DFT results

HSE06 gives Al4Ga2PAs2Sb3 (Pm) (remark: doubtful: it includes the strain energy of another functional's geometry) an E<sub>mix</sub> (ref. Ga<sub>6</sub>PAs<sub>2</sub>Sb<sub>3</sub> and Al<sub>6</sub>PAs<sub>2</sub>Sb<sub>3</sub>, both Pm) of 6.364 meV/atom.